Computed values

Rh(PF3)2* fragmentation step giving Rh(PF3)* + PF3* on an Rh(211) slab
functional: rev-vdW-DF2
remark: the saddle is mainly another motion than the bond's breaking
Rh-P distance in the transition state (breaking bond): 2.31 Å
magnitude of the transition state's imaginary frequency (rigid slab): 41 cm-1
net Bader charge on the adsorbate in the transition state: -0.15 e
zero-point correction to the forward barrier: -0.02 eV

the reaction RhH(PF3)2* → RhH(PF3)* + PF3* on Si-terminated MnP-type RhSi(011) (axes b < a < c)
functional: rev-vdW-DF2
Rh-P distance in the transition state (breaking bond): 2.48 Å
magnitude of the transition state's imaginary frequency (rigid slab): 96 cm-1
net Bader charge on the adsorbate in the transition state: -0.97 e
zero-point correction to the forward barrier: -0.05 eV